ordered HgSe₀.₅Te₀.₅ [P-4m2], applied [110]–[001] shear of +5.4% / PET-OMat-S+D3(BJ) (machine-learned potential) / min. optical phonon freq. at Γ (imag. as negative) 11.66 cm⁻¹
YScGa₂N₄ [R-3m] / PET-OMAD-S+D3(BJ) (machine-learned potential) / GH 78.30 GPa / isotropic Young's modulus in the Voigt–Reuss–Hill (VRH) scheme 208.4 GPa / C11 372.1 GPa / C12 158.2 GPa / C13 104.5 GPa / C33 374.6 GPa
Ti2Ag [I4/mmm], +2% biaxial strain in the (001) plane / PET-OMat-S (machine-learned potential) / V/N 17.6 Å³/atom
TaW₆ [Fmmm] / PBE / electronic density of states near the Fermi level (within about 0.2 eV) 0.393 states/eV per atom
ordered Sn₀.₅Si₀.₅O₂ [P2₁], -1.6% (100) biaxial strain / MACE-MPA-0 (machine-learned potential) / V/N 18.1 Å³/atom
WMoSe₂Te₂ [P3m1] / PBE (remark: doubtful: it includes the strain energy of another functional's geometry) / ΔEf -0.32 eV/atom
ordered InP₀.₂As₀.₈ [I-4], -2% (001) biaxial strain / GFN1-xTB (tight binding) / V/N 27.4 Å³/atom
ordered Si₀.₅Ge₀.₅ [Imm2] / GLLB-SC / computed smallest direct gap 1.485 eV
PbGe₃Si₂N₈ [Pm] / PBE+D3 / computed smallest direct gap 1.204 eV
Ta₂NbN₃ [P-62m] / r2SCAN / unit-cell parameter a 5.213 Å / unit-cell parameter c 2.909 Å / ρ_calc 12.05 g/cm3 / mean distance to the closest neighbouring atom 2.092 Å
SnS [Pnma], uniaxial [001] strain of -1% / SevenNet-l3i5 (machine-learned potential) (remark: without LO-TO splitting) / highest phonon wavenumber at q = 0 (without LO–TO splitting) 263 cm⁻¹
Fe₄O₃S₃ [R32] / PBEsol (remark: not the ground state) / electronic density of states near the Fermi level (within about 0.2 eV) 0.863 states/eV per atom / spin polarization near the Fermi level -7.77 % / maximum spin magnetic moment on a single atom 3.218 μB
CsSnBrI₂ perovskite [P4/mmm] / r2SCAN / unit-cell parameter a 6.263 Å / unit-cell parameter c 5.820 Å / ρ_calc 4.257 g/cm3 / mean distance to the closest neighbouring atom 3.272 Å / minimum first-shell coordination distance d_min of I 3.132 Å / d_max from I to its first coordination shell 3.132 Å
NaMn₆TlO₁₂ [P2] / r2SCAN / net magnetic moment μ 1.00 Bohr magnetons per atom
Li₂Ag₃ [I4/mmm] / MACE-MPA-0 (machine-learned potential) / min. optical phonon freq. at Γ (imag. as negative) 72.72 cm⁻¹
In₅GaPAs₅ [P3m1] / PET-OMat-S+D3(BJ) (machine-learned potential) / V/N 27.1 Å³/atom